{"compound": "O-doped Ru(0001) (one substitutional O in the topmost layer)", "system": "O displaced from the lattice site after relaxation", "method": "rev-vdW-DF2", "remark": "this method missed its lab check on pure metals", "incorporation energy of O in place of Ru (vs. gaseous H2O less H2 for O, crystalline Ru for the removed atom) [eV]": 0.97, "E_seg (vs. equivalent site 4.2 Å deep, negative when this site is preferred) [eV]": -2.81}
{"compound": "S in place of one Mo atom 2.3 Å below the stepped Mo(321) surface", "method": "BEEF-vdW on rescaled rev-vdW-DF2 geometries", "remark": "the same calculation in rev-vdW-DF2 missed its lab check on pure metals", "incorporation energy of S in place of Mo (vs. gaseous H2S less H2 for S, crystalline Mo for the removed atom) [eV]": 1.16, "E_seg (vs. equivalent site 4.0 Å deep, negative when this site is preferred) [eV]": -0.33}
{"compound": "single Ga_Si defect 3.1 Å beneath the Si-terminated PtSi(011) surface", "system": "b < a < c setting", "method": "RPBE on rescaled rev-vdW-DF2 geometries", "remark": "the same calculation in rev-vdW-DF2 missed its lab check on pure metals", "substitution energy E_sub with GaH3 gas minus 3/2 H2 as the Ga reservoir and solid Si as the Si reservoir [eV]": -1.31, "E_seg (vs. equivalent site 5.1 Å deep, negative when this site is preferred) [eV]": 0.04}
{"compound": "O substituting for one Mo atom at a depth of 1.2 Å in Si-terminated hexagonal MoSi2(10-11)", "system": "O displaced from the lattice site after relaxation", "method": "r²SCAN+rVV10 on rescaled rev-vdW-DF2 geometries", "remark": "the same calculation in rev-vdW-DF2 missed its lab check on pure metals", "incorporation energy of O in place of Mo (vs. gaseous H2O less H2 for O, crystalline Mo for the removed atom) [eV]": 0.89, "E_seg (vs. equivalent site 4.6 Å deep, negative when this site is preferred) [eV]": -2.45}